formula  symmetry  theory  formation energy [eV/atom]
NbAu3SeTe3  R3m  MACE-MPA-0 (machine-learned potential)  -0.32